Computed values

marcasite-type RuAs2 in Pnnm
functional: DFT-r2SCAN
shear modulus: 119 GPa
Young's modulus: 288 GPa

TiS2 in P-3m1
functional: DFT-r2SCAN
calculated density: 3.07 g/cm3
formation energy with respect to competing phases: -33 meV per atom
E_coh: 5.01 eV/atom
measured: density = 3.22 g/cm³ (hexagonal), cohesive energy = 4.94 eV per atom (heats of formation)

CeNiPb in Pnma
functional: DFT-r2SCAN
shear modulus: 27 GPa
Young's modulus: 71 GPa

Zr2Au3 in No. 129
functional: r²SCAN+rVV10
shear modulus: 57 GPa
Young's modulus: 154 GPa

In3GaSb4 (102) in No. 121
functional: r²SCAN+rVV10
specific surface energy: 0.58 J/m^2

Na6Ca3U2O12 in No. 5
functional: r²SCAN+rVV10
net magnetization: 0.00 μ_B/atom

LaRhZn in Pnma, neutral La vacancy, La-rich
functional: DFT-r2SCAN
formation enthalpy: 3.40 eV

Zr5N6 (131) in No. 12
functional: DFT-r2SCAN
specific surface energy: 1.30 J/m^2